Simulation summary

formula & symmetry & measured & theory & result \\
\hline
CuF₆Li₃ & R3̄ & - & r2SCAN+U & density 3.30 g/cm³; energy above competing phases 8 meV/atom \\
silicon(IV) selenide & I4̄2d & SiSe2 (Ibam): density 3.65 g/cm³; SiSe2 (phase not stated): cohesive energy 3.61 eV per atom (heats of formation) & r2SCAN+rVV10 & density 4.03 g/cm³; energy above competing phases -500 meV/atom; cohesive energy 3.91 eV/atom \\
Cl₁₄KNi₁₄Si₁₄Y₁₄Zr₇ & P3̄ & - & r2SCAN+rVV10 & density 4.36 g/cm³; energy above competing phases -6 meV/atom; cohesive energy 5.45 eV/atom; states at Fermi level 0.37 per eV per atom \\
Na₄P₂Se₆ & C2/m & - & r2SCAN+rVV10 & density 3.43 g/cm³; energy above competing phases -29 meV/atom; cohesive energy 3.16 eV/atom \\
Ge₂SiSn & Cmcm & - & DFT-r2SCAN & density 4.86 g/cm³; energy above competing phases 63 meV/atom; cohesive energy 3.86 eV/atom \\
Ir₃O₇ & C2/c & - & DFT-r2SCAN & density 10.81 g/cm³; energy above competing phases 50 meV/atom; cohesive energy 4.93 eV/atom; states at Fermi level 0.53 per eV per atom \\
As₂₆BaHfLa₂₆ & Pm3̄m & - & r2SCAN+rVV10 & density 7.02 g/cm³; energy above competing phases 379 meV/atom; cohesive energy 5.06 eV/atom; states at Fermi level 0.42 per eV per atom \\
C₃₂Ti₃₁Tm & Cm & - & DFT-r2SCAN & density 5.08 g/cm³; energy above competing phases 82 meV/atom; states at Fermi level 0.17 per eV per atom \\